First-principles data

Ca4Ir2PdPtN4 (space group Fmmm) by r2SCAN → mean Pd–neighbor distance (2 nearest neighbors) 1.914 Å